Calculated properties

Formula; Symmetry; Method; Atomic volume [Å³/atom]
Sr2HfSnN4; R-3m, no. 166; DFT-r2SCAN; 14.3
SrCu9Sn4; I4/mcm, no. 140; DFT-r2SCAN; 16.5
CsCu3NiF12; R-3m, no. 166; DFT-r2SCAN; 15.1
Gd2OsIr3; R-3m, no. 166; DFT-r2SCAN; 18.1